Computed values

zinc-blende GaP [F-43m], vanadium (V, which isn't a vacancy) on Ga's site, in the growth that favours it most, with chemical potentials relative to the elements of -1.63 eV for V and -0.9 eV for Ga / r²SCAN with HSE06 band edges (remark: not converged with the cell's size; not checked against measurements) / formation energy with Fermi level at valence band top (charge +1): 1.37 eV
NO on Te's site in free-standing monolayer 2H-MoTe2 / DFT-HSE06 / most stable charge with Fermi level in mid gap: 0.00 e / highest stable charge: 1 e / lowest stable charge: -1 e
diamond cubic Si [Fd-3m], Ni on Si's site, in its lowest form at each charge / DFT-HSE06 (remark: the spin is unsure) / relaxation volume (charge -2, Fermi level at the valence band top): -5.0 Å³ / relaxation volume (charge -2, Fermi level at the conduction band bottom): 0.7 Å³ / slope of the formation energy with tensile biaxial strain in the (001) plane (charge -2, Fermi level at the valence band top, minimum over orientations): 0 meV/% / slope of the formation energy with tensile biaxial strain in the (001) plane (charge -2, Fermi level at the valence band top, maximum over orientations): 58 meV/% / slope of the formation energy with tensile strain under uniaxial stress along [110] (charge -2, Fermi level at the valence band top, minimum over orientations): -42 meV/% / slope of the formation energy with tensile strain under uniaxial stress along [110] (charge -2, Fermi level at the valence band top, maximum over orientations): 42 meV/%
cleavage of the HfHCl–H bond in gas-phase HfH2Cl / CCSD(T)//ωB97X-D3(BJ) (remark: not checked against measurements) / bond dissociation energy at 0 K: 3.10 eV
hydroxylated rutile SnO2(110), with 4.7 terminal OH and 4.7 bridging OH per nm², after adsorbing 6.2 HF per nm², 1.29 nm² slab cell / r²SCAN+rVV10 (remark: sensitive to the slab's thickness) / highest occupied level of the slab's upper half (relative to vacuum): -7.86 eV / lowest unoccupied level of the slab's upper half (relative to vacuum): -5.56 eV
aqueous [Ga(C2H7O7P2)(H2O)4]²⁺, octahedral, singlet, ligand bound by 2 phosphoryl O, protonated at alcohol O and phosphoryl O ×3; ligand, in any protonation state: 1-hydroxyethane-1,1-diphosphonate / B3LYP-D4/C-PCM with no outer waters / O-H bond length of the most positive H: 0.976 Å / zero-point energy: 581.7 kJ/mol / coordination number of Ga: 6
amorphous In-Zn oxide (In:Zn = 2:1), In atom (bonded to 6 O; 3.75 Å from the defect) at an O vacancy holding one H (charge +1; as H on metal; the missing O was bonded to 2 In and 2 Zn; nearest metals In at 2.1 Å, Zn at 2.2 Å, Zn at 2.6 Å, In at 2.6 Å and Zn at 3.3 Å) / LAK on r²SCAN geometries (remark: such values missed their lab check, which had only other elements; a learned potential made the glass) / quadrupole coupling C_Q of ¹¹⁵In: -230 MHz
aqueous deprotonation step [Cu(C2O4)(H2O)]⁻ → [Cu(C2O4)(OH)]²⁻ + H⁺, ligand, in any protonation state: oxalate / ωB97M-V/SMD//B3LYP-D4 with 12 explicit outer waters plus a DLPNO-CCSD(T) correction found without them (remark: the same calculation in ωB97M-V/SMD missed its lab check; the method's mean absolute error on like measurements is 1.9 log units) / pKa at 25 °C: 8.7
reaction CoCl2(AsH3)(g) → CoCl2(g) + AsH3(g) / B2GP-PLYP-D3(BJ)//ωB97X-D3(BJ) (remark: not checked against measurements) / bond dissociation energy at 0 K: 0.57 eV
reduced-density amorphous InGaZnO4 (ρ = 5.53 g cm⁻³), O atom (bonded to 2 Ga and 1 Zn at 1.84 to 2.01 Å), quenched structure 5, no defects / r²SCAN with semicore states (remark: such values missed their lab check; a learned potential made the glass) / quadrupole coupling C_Q of ¹⁷O: 4.56 MHz
the reaction cyclo[CH(SiCl2)CHCHCHCH]* → cyclo[CH(SiCl)CHCHCHCH]* + Cl* on Co/Si-terminated CoSi(100) / rev-vdW-DF2 (remark: not checked against measurements) / reaction energy (each species adsorbed separately): -0.05 eV
aqueous conversion of [TiO(C2H5NO2)(H2O)4]²⁺ (distorted octahedral, singlet, ligand bound by 1 carboxyl O, protonated at amine N) to [Ti(C2H5NO2)(OH)2(H2O)3]²⁺ (octahedral, singlet, ligand bound by 1 carboxyl O, protonated at amine N), balanced by liquid water; ligand, in any protonation state: glycinate / ωB97M-V/SMD//B3LYP-D4 with no outer waters (remark: not checked against measurements) / standard Gibbs energy change at 25 °C: -5.2 kJ/mol
O-site F dopant in amorphous InGaZnO (In/Ga/Zn = 1/3/6), oxygen site, original nearest neighbors: Ga 1.83 Å, Zn 1.94 Å, Zn 1.94 Å, Zn 2.40 Å / DD-PBE0 (remark: a learned potential made the glass; not checked against measurements; one site in one model) / transition level below conduction band (+1/-1): -0.19 eV
Hf0.5Zr0.5O2 in the tetragonal P42/nmc structure with Gd replacing 6.25% of the cations and F replacing 3.12% of the anions, fully relaxed Hf15Zr15Gd2O62F2 supercell, one special quasi-random structure / r²SCAN+rVV10 / density: 8.276 g/cm³ / effective polar phonon frequency: 196 cm-1
reaction TiF* → Ti* + F* on Si-terminated C54-TiSi2(111) precovered with 8.8 Si per nm², slab cell with a surface area of 1.36 nm² / r²SCAN+rVV10//rev-vdW-DF2 (remark: this method puts whole depositions too far uphill) / reaction energy (each species adsorbed separately): 0.63 eV
a stack of amorphous SiO2 on β-Ga2O3(001), interface 2 / DFT-r2SCAN (remark: one small model of the interface; the same calculation in HSE06 missed its lab check) / valence band offset (VBM of β-Ga2O3 less that of amorphous SiO2): -0.05 eV / conduction band offset (CBM of amorphous SiO2 less that of β-Ga2O3): 3.39 eV